(001)-oriented monoclinic HfO2 on amorphous SiO2, Hf atom (bonded to 6 O at 2.02 to 2.24 Å; 2.1 Å from the defect's centre; 4.0 Å into the monoclinic HfO2 from the interface) at an O vacancy (charge -1; spin moment 1 μB; 2.5 Å into the monoclinic HfO2 from the interface) in a stack by PBEsol ΔSCF on HSE06 geometries (remark: atoms' shifts narrowly missed their lab check; one small model of the interface; the frozen core made Hf's shifts 21% too large in test molecules) → initial-state part of the Hf 4f shift (relative to the same atom without the defect) -0.71 eV